Calculations on a surface Mo atom (bonded to 10 Mo, and to Si of the adsorbate; level with the adsorbate-free surface's top heavy atom) beside reacted SiF4 (split into F3Si (on Mo) and F (on Mo)) on bare Mo(110) (coverage 0.89 per nm²) with RPBE ΔSCF on r2SCAN+rVV10 geometries (remark: its lab check passed, but had no case like this; other products may be lower) yield a Mo 3d5/2 binding energy (referenced to the Fermi level, calibrated to one measured line) of 227.49 eV and a Mo 3d5/2 CLS relative to the substrate component of -0.40 eV.